{"compound": "monoclinic Ge2Pt5(001)", "space_group": "C2/c", "system": "slab thickness = 11.1 Å", "method": "r2SCAN", "mean distance to the nearest neighbour [Å]": 2.425, "distance between the film's outermost nuclei [Å]": 9.961, "shortest distance between two atoms [Å]": 2.376}